tetragonal TiNbCN (#123), Nb-site Ta, substitution level 1/8 | PET-OMAD-S (machine-learned potential) | energy of substitution -0.2 eV